First-principles data

Crystal, Space group, Case, Functional, Remark, Result
gas-phase dissociation MoCp(allyl) → MoCp + allyl, -, -, B2GP-PLYP-D3(BJ)//ωB97X-D3(BJ), not checked against measurements; a ground state's spin is unsure, ΔE_diss(0 K) 3.92 eV
wurtzite Al0.67Sc0.33N with Y on 12.5% of the cation sites, -, "stress-free, one quasi-random Al26Sc16Y6N48 cell, uniform polarization reversal through the layered hexagonal structure", r²SCAN, -, "½ΔP on switching, c-axis component 95.9 μC cm⁻²"
F-covered bixbyite In2O3(111) with 3.4 F atoms per nm², -, "reaction In* + 3 F* → In vacancy + InF3(g) at a top In atom (originally bonded to 3 O and 3 F), simulation cell with a 1.78 nm² cross-section parallel to the surface", r2SCAN+rVV10, not checked against measurements, etch product desorption energy 6.65 eV
"Si(100)-(2×1), with one H on each dimer atom", -, "etch step (*Si)SiCl3 + Cl(g) → *Si• + SiCl4(g) (Cl• breaking the last Si-Si back bond; once the site has reacted with 2 HCl), 1.18 nm² cell", RPBE//r2SCAN+rVV10, r2SCAN+rVV10 missed its lab check on barriers; a barrierless path may exist; its electronic state is in doubt; semilocal DFT tends to lower or remove radicals' barriers; the saddle covers only a later part of the step; the saddle covers only part of the step, reverse barrier from the adsorbed products 2.19 eV
CsCl-type RuAl bicrystal with Co-for-Ru substitution at its Σ5 (310)[001] symmetric tilt boundary, -, solute coverage 3.55 atoms/nm², PBEsol, -, magnetic moment of the Co solute 1.40 μB
Si0.5Ge0.5(100)-(2×1) with its dimer atoms each bearing one H, -, "etch step (*Ge)2(*GeH)SiH + Cl2(g) → (*Ge)2SiHCl + *GeHCl (Cl2 breaking the Si-Ge dimer bond), initial first coordination shell of one Si: H at 1.49 Å and Ge at 2.38, 2.39, 2.44 Å, in-plane cell area 1.22 nm²", r2SCAN+rVV10, this method missed its lab check on barriers; a lower path may exist; one random arrangement of the alloy, "activation barrier relative to the adsorbed state 0.29 eV; TS energy relative to separated reactants 0.05 eV; reverse reaction barrier 3.25 eV; effective barrier, defined as the largest rise from any state to a later state 0.29 eV"
P42/mnm phase of SnO2 containing 1.1×10²¹ bromine atoms per cm³ in place of 2.08% of its oxygen atoms, -, "periodic array of neutral dopants, at the undoped r2SCAN lattice, site symmetry m, no spin-orbit coupling", TASK on r2SCAN geometries, "the same calculation in HSE06 missed its lab check; another form is close in energy, and other methods may prefer it", computed Δ(EC − EV) on doping for the host-like band edges -0.018 eV
amorphous Ga2O3, -, "O atom (of a hydroxyl; neighbours Ga at 1.89 Å (which has 4 O), Ga at 1.99 Å (5 O); H at 0.985 Å; 0.98 Å from the defect) at interstitial H (charge +1; as a hydroxyl; nearest metals Ga at 2.4 Å, Ga at 2.5 Å, Ga at 2.8 Å, Ga at 3.3 Å and Ga at 3.3 Å), 1 eV broadening, energy scale calibrated to ZnO's measured peak", LAK with a full core hole on r2SCAN geometries, such values missed their lab check; a learned potential made the glass; includes a lasting rearrangement of the glass, leading-edge position of the O K-edge XAS at σ_abs = 0.25 Mb 534.55 eV; center of gravity of the O K-edge absorption from 528 to 548 eV 539.80 eV; O K-edge NEXAFS peak position (1st of 2) 536.7 eV; energy of the 2nd of 2 maxima in the oxygen K-edge X-ray absorption spectrum 539.1 eV
gas-phase dissociative ionization e⁻ + SiMe2(NC4H8) → SiMe(NC4H8)⁺ + CH3 + 2 e⁻, -, ligand: pyrrolidino, PBE0-D3(BJ)//ωB97X-D3(BJ), not checked against measurements, thermochemical threshold at 0 K 9.43 eV
"NH2/NH3-terminated AlN(0001) (3:1, one ligand on every top Al) after NH2-to-Br exchange at 6.0 sites/nm²", -, simulation cell with a 1.00 nm² cross-section parallel to the surface, HSE06//r2SCAN+rVV10, "a rebuilt layer, which a real surface needn't reach; the polar slab has an unscreened field", highest occupied state of the slab's upper half relative to the vacuum level -6.69 eV
gas-phase reaction MoCp(allyl)(CO)2 + H2 → MoCpH(CO)2 + propene, -, -, transition-state theory on r2SCAN-D4//PBE0-D3(BJ), not checked against measurements; oxidative addition wasn't searched, log10 of the effective first-order rate constant in s⁻¹ for 100 Pa of coreactant at 200 °C -17.4; log10 of the effective first-order rate constant in s⁻¹ for 100 Pa of coreactant at 300 °C -13.7; log10 of the effective first-order rate constant in s⁻¹ for 100 Pa of coreactant at 400 °C -11.0
SiCl4 adsorbed on clean tetragonal W2N(001) (β-Mo2N type), -, "molecular adsorbate, areal density 0.68 nm⁻²", rev-vdW-DF2, "the surface is metastable, as it has a lower form; at best metastable, as a reacted form is lower in r2SCAN+rVV10; a bond of the surface opens", shortest Cl(adsorbate)-W(surface) bond length 2.49 angstrom
surface reaction CH3(ads) + O(ads) → CH2(ads) + OH(ads) on Rh(111), -, -, RPBE//rev-vdW-DF2, -, activation barrier with respect to the separately adsorbed reactants 1.37 eV
SiClOC(CH3)(CHC(CH3)(O)) adsorbed on Ni/Si-terminated NiSi(010) (axes b < a < c), -, -, optB88-vdW//rev-vdW-DF2, the same calculation in rev-vdW-DF2 missed its lab check, "formation energy relative to CH4(g), H2O(g), SiH4(g), HCl(g) and H2(g) 0.86 eV"
wurtzite OZn, -, "magnesium on the zinc site (MgZn), 1 × 10²⁰ neutral defects per cubic centimeter", r2SCAN + T-matrix and Boltzmann transport, this method missed its lab check; the longest shear waves are probably too slow, "avg. phonon-defect scattering rate (ΔIFC only, f = 0.5 THz) 0.0020 ns⁻¹; avg. phonon-defect scattering rate (ΔIFC only, f = 1 THz) 0.021 ns⁻¹"
amorphous HfO2 surface bearing 6.7 OH groups per nm², -, "reaction Hf(NMe2)4 → HfC8H24N4(H)* (in which the surface's O-H bond parts, with what it took from the surface in brackets; Hf(NMe2)4 = tetrakis(dimethylamido)hafnium) at a full inhibitor layer of pivalic acid (bound by tBuCOOH + OH* → C5H9O2* + H2O; 3.3 per nm²), less one molecule per cell,, cell footprint 1.19 nm²", optB88-vdW//r2SCAN+rVV10, "not checked against measurements; a product has no bond to the surface, and might desorb; one patch of a glass that a learned potential made", ΔEr for forming the adsorbed products from the non-interacting reactants -1.06 eV
amorphous In-Ga oxide (In:Ga = 1:2), -, "Ga atom (bonded to 4 O at 1.84 to 1.89 Å), defect-free, quenched sample 1", HSE06 on r2SCAN geometries, such values missed their lab check; a learned potential made the glass, nuclear quadrupole coupling constant C_Q of ⁷¹Ga -19.6 MHz
one Co atom on free-standing monolayer 1T-ZrS2 with one S vacancy in the upper face, -, -, r2SCAN+rVV10, this method missed its lab check, "−ΔE_ads at the most stable site, relative to the free atom 4.48 eV; energy at the penetration transition state, referenced to the free atom -2.28 eV; relative energy of the deepest site (zero: Co atom in its bulk) 0.41 eV; saddle-point energy for Co permeation through the sheet, relative to bulk Co 2.61 eV; most favorable site energy, adatom on the perfect sheet as reference -0.68 eV; transition-state energy for passing through the sheet, relative to an adatom on the pristine sheet 1.52 eV"
monoclinic P21/c HfO2 with uncompensated V_O on 3.12% of the O sites, -, "Hf32O62 supercell in its lowest-energy orientation, clamped to the 0% biaxially strained (001) plane of the polar phase", r²SCAN, not checked against measurements, energy relative to the polar o-phase (Pca2_1) film -44.9 meV per formula unit
amorphous In-Ga-Zn-O (In:Ga:Zn = 4:1:1), -, "O atom (bonded to 2 In and 1 Zn at 1.98 to 2.09 Å), defect-free, melt-quenched sample 1", LAK on r2SCAN geometries, such values missed their lab check; a learned potential made the glass, C_Q(¹⁷O) 5.73 MHz
amorphous SiO2 bearing 4.1 OH groups per square nanometer, -, "Al atom (bonded to 3 Cl, and to O of the surface) of intact adsorbed AlCl3, adsorbate coverage of 0.69 per nm²", PBEsol ΔSCF on r2SCAN+rVV10 geometries, "its lab check passed, but had no case like this; one small patch, and a learned potential made the glass; the surface is metastable, as it has a lower form; its calibration, in a metal, may not carry over", "Al 2p3/2 BE (vs. E_vac of the adsorbate-free surface, one-point calibration to experiment) 80.87 eV"
gaseous IrClBr⁺, -, "quintet, cation of: bromochloroiridium", r2SCAN-D4//ωB97X-D3(BJ), a ground state's spin is unsure, electronic energy of the triplet state with respect to the quintet state 0.26 eV
V_O+H complex in a-InZnO with In:Zn = 1:3, -, mean across sites, HISS, a learned potential made the glass; not checked against measurements; in r2SCAN it would probably ionise first at some sites, "minimum one-step migration barrier of H from a metal cation to a lattice oxygen, giving OH, in the +1 charge state 1.46 eV"
amorphous In-Zn oxide (In:Zn = 1:1), -, "O atom (bonded to 1 In and 2 Zn; 3.21 Å from the defect) at an O vacancy (charge 0; the missing O was bonded to 2 In and 1 Zn; nearest metals In at 1.7 Å, Zn at 2.0 Å, In at 2.2 Å, In at 3.1 Å and Zn at 3.8 Å)", r²SCAN, such values missed their lab check; a learned potential made the glass, C_Q(¹⁷O) 4.38 MHz; electric field gradient asymmetry parameter 0.31
decomposition of surface-bound C2H6 to 2 surface-bound CH3 fragments on cobalt/silicon-terminated CoSi2(110), -, -, r2SCAN+rVV10//rev-vdW-DF2, the same calculation in rev-vdW-DF2 missed its lab check, "energy barrier for the surface reaction from the adsorbed initial state 2.49 eV; Ea,app (from the gas-phase reactant) 2.18 eV"
CH2CHC on (131)-oriented C54 TiSi2 with a mixed Si/Ti terminating layer (crystal axes chosen so that a < b < c), -, -, rev-vdW-DF2, -, shortest adsorbate-to-substrate C–Si bond distance 1.86 angstrom; shortest adsorbate-to-substrate C–Ti bond distance 2.06 angstrom; longest C-C bond length in the adsorbate 1.42 angstrom; longest C-H bond length in the adsorbate 1.10 angstrom
β-Si3N4(0001) with 6.0 NH2 and 6.0 NH per nm², -, "C atom (bonded to 2 H, C and Al; one of 3 alike) of intact adsorbed AlEt3, coverage 0.67 per nm²", r2SCAN on r2SCAN+rVV10 geometries, -, "Bader effective charge of carbon in the ground state -0.60 e; net Bader charge of the core-ionized carbon atom, core-hole charge included -1.27 e; ΔN_Bader of the adsorbate (core-hole state minus ground state, overestimates charge transfer) 0.07; highest minus lowest initial-state C 1s core-level shift (CLS) among like atoms 0.12 eV"
gas-phase reaction YCp2I → YCp2 + I, -, -, PBE0-D3(BJ), not checked against measurements, "bond dissociation enthalpy, ΔH_298 398.3 kJ mol⁻¹; reaction entropy change at 298 K, 1 bar 133 J/(mol K)"
indium gallium zinc oxide InGaZnO4, P2/m, "pair made of an oxygen monovacancy and aluminum on the zinc site (VO–AlZn), cation-ordered structure, O site coordinated by 2 Ga + 2 Zn, average distance 2.03 Å, total magnetic moment 1 μB for q = +2 and 0 μB for q = +1, metastable configuration for q = +2", HISS, one charge is never the lowest (negative U); the pair isn't bound at some charges; this method missed its lab check, E(+2/+1) - E_VBM 2.27 eV; E_CBM - E(+2/+1) 1.78 eV
IrI adsorbed on Al/Ir-terminated IrAl(110), -, -, r2SCAN+rVV10//rev-vdW-DF2, the same calculation in rev-vdW-DF2 missed its lab check, "formation energy relative to Ir(s), HI(g) and H2(g) -0.31 eV"
"Mg and Ti co-doped wurtzite AlN (4.17% and 4.17% of cation sites, respectively)", -, "stress-free, single Al44Mg2Ti2N48 special quasirandom structure, collective polarization reversal through the hexagonal-BN-like intermediate", r2SCAN+rVV10, this method missed its lab check; real films switch at far lower fields, "Ec (intrinsic, max. path slope, forward) 26.9 MV/cm; ideal coercive field from the steepest point of the switching energy profile, backward 26.6 MV/cm"
non-crystalline In-Ga oxide of metal composition In:Ga = 1:1, -, "O atom (bonded to 3 In and 1 Ga; 3.53 Å from the defect) at interstitial H (charge -1; as a hydroxyl; nearest metals Ga at 2.4 Å, In at 2.6 Å, Ga at 2.9 Å, Ga at 3.0 Å and Ga at 3.1 Å)", LAK on r2SCAN geometries, "such values missed their lab check; a learned potential made the glass; metals trap two of the electrons, and in HSE06 such forms are almost never as stable as charge +1; includes a lasting rearrangement of the glass", C_Q(¹⁷O) 2.71 MHz